First-principles data

compound; symmetry; case; theory; work function [eV]
TiNiGe; No. 62; (013)-oriented surface, no spin; r2SCAN meta-GGA; 4.45